Calculated properties

Crystal, Space group, Method, Remark, Energy of mixing from Li2MgCdBi2 and Li2MgCdSb2 in the P-4m2 structure [meV/atom]
Li2MgCdBiSb, Pmm2, WC, doubtful: it includes the strain energy of another functional's geometry, 2.814